Calculated properties

crystal; space group; method; result
La2RhIr4Ge3; P-4m2; r²SCAN; "Fermi-level DOS projected onto La 5d orbitals (per eV per La atom) 0.39; Fermi-level DOS projected onto La 4f orbitals (per eV per La atom) 0.058; Fermi-level DOS projected onto Rh 4d orbitals (per eV per Rh atom) 1.06; Fermi-level DOS projected onto Ir 5d orbitals (per eV per Ir atom) 0.33; Fermi-level DOS projected onto Ge 4s orbitals (per eV per Ge atom) 0.062; Fermi-level DOS projected onto Ge 4p orbitals (per eV per Ge atom) 0.22"
BaCa6O(AsO4)4; R-3m; r²SCAN; "magnitude of CQ(Ca) 2.87 MHz; position of the highest-frequency peak in the calcium NQR spectrum 0.612 MHz"